Computed values

We ran HISS on chlorine incorporated in place of oxygen in the amorphous InGaZnO4 network (O site, original bond lengths Ga–O 1.90 Å, Zn–O 2.13 Å, In–O 2.18 and 2.25 Å) (remark: a learned potential made the glass; not checked against measurements; one site in one model; includes a lasting rearrangement of the glass) and found that its reaction energy of filling the O vacancy (negative if favourable) (from ½Cl2, charge 0 when empty and +1 when filled, Fermi level at the conduction band minimum) is -2.17 eV and its reaction energy of filling the O vacancy (negative if favourable) (from ½Cl2, charge +2 when empty and +1 when filled, Fermi level at the conduction band minimum) is -2.83 eV.